* As3Be2PSi2 (C2), substitutional Cr impurity at the Si site (Cr_Si): r²SCAN, against HSE06's band edges energy of the defect's acceptor level (E_VBM = 0) 0.95 eV, energy separation between the deepest defect level and the nearest band edge 0.66 eV, defect-related photoluminescence (PL) peak energy 0.78 eV, classical carrier capture barrier ΔEb 0.89 eV
* As3Cd2SbSn2 (C2), substitutional Ge impurity at the Sb site (Ge_Sb): a hydrogen-like model (on r²SCAN+rVV10's band mass) (remark: a hydrogen-like estimate) energy of the defect's acceptor level (E_VBM = 0) 0.10 eV, energy separation between the deepest defect level and the nearest band edge 0.09 eV
* Bi2OSe2 (P4/nmm), Ca on Bi's site: a hydrogen-like model (on r²SCAN+rVV10's band mass) (remark: a hydrogen-like estimate) energy of the defect's acceptor level (E_VBM = 0) 0.00 eV, energy separation between the deepest defect level and the nearest band edge 0.00 eV
* tetragonal HfO3Sr, substitutional Tm impurity at the Hf site (Tm_Hf): r²SCAN, against HSE06's band edges energy of the defect's acceptor level (E_VBM = 0) 0.86 eV, energy separation between the deepest defect level and the nearest band edge 0.86 eV
* Be2Se3Zn (Cc), substitutional Li impurity at the Be site (Li_Be): a hydrogen-like model (on r²SCAN's band mass) (remark: a hydrogen-like estimate) energy of the defect's acceptor level (E_VBM = 0) 0.10 eV, energy separation between the deepest defect level and the nearest band edge 0.10 eV
* S3Sr2Zn (Pnma), substitutional Li impurity at the Zn site (Li_Zn): r²SCAN, against HSE06's band edges energy of the defect's acceptor level (E_VBM = 0) 0.59 eV, energy separation between the deepest defect level and the nearest band edge 0.59 eV
* Bi₄O₄Se₃ (Amm2), aluminum at the bismuth position: r²SCAN, against HSE06's band edges energy of the defect's acceptor level (E_VBM = 0) 0.79 eV, energy separation between the deepest defect level and the nearest band edge 0.44 eV
* Ge4SSe3 (Pmn2_1), substitutional N impurity at the S site (N_S): a hydrogen-like model (on r²SCAN's band mass) (remark: a hydrogen-like estimate) energy of the defect's acceptor level (E_VBM = 0) 0.00 eV, energy separation between the deepest defect level and the nearest band edge 0.00 eV